Simulation summary

[SevenNet-l3i5 (machine-learned potential)] Mg2Pd5Ag3Au2 (No. 8): incompressibility = 115 GPa
[GGA-PBEsol] LiBaBiICl5 (No. 1): incompressibility = 23 GPa
[GGA-PBEsol] CaMnRhP2 (No. 119): incompressibility = 119 GPa
[GGA-PBEsol] LaCu6Si2 (No. 123): incompressibility = 131 GPa